First-principles data

When Y$_{3}$Pd$_{2}$ (C2/m) is calculated with DFT (r2SCAN), the atomic volume is 24.8 A^3/atom.